DFT results

According to PET-OMat-S (machine-learned potential), CeIrAl4Ga2 (P4/mmm) has a lowest zone-center optical phonon frequency (negative if imaginary) of 62.68 1/cm.
At the r²SCAN level, Hf4FeCu3 (P4/mmm, no. 123) shows a volume of 16.5 A^3/atom.